Calculated properties

| formula | space group | method | result |
|---|---|---|---|
| BeF2 | I41/a | r²SCAN0 | computed energy band gap 11.7 eV |
| NaLi3Mo2Tc2O12 | Pn-3 | r²SCAN+U | net magnetization 0.0 μ_B/atom |
| Mo5O12 | R-3c | r²SCAN+U | net magnetization 0.0 μ_B/atom |
| WP | I41md | derived from r²SCAN and from the RPA on formation and cohesion (on r²SCAN's orbitals) | discrepancy in energy of formation between the random-phase approximation and the exchange-correlation functional 0.01 eV per atom |
| Tl2NiGeO5 | P21 | r²SCAN+U | crystallographic density Dx 8.01 g/cm^3; E_hull (compound itself excluded from the hull) 53 meV per atom |
| Co2Pd5PbSeS (001) surface | I4mm | r2SCAN | γ_surf 0.7 J/m2 |
| Ca2Fe3IrSi4 | P1 | r2SCAN | formation energy -0.5 eV per atom |
| TaFeAl2 | P4/nmm | r2SCAN | maximum on-site magnetic moment 2.65 Bohr magnetons; saturation magnetization 0.00 T; abs((N_↑ − N_↓)/(N_↑ + N_↓)) at EF 0.00 %; ferromagnetic stabilization energy relative to the lowest competing magnetic order -21 meV per magnetic atom |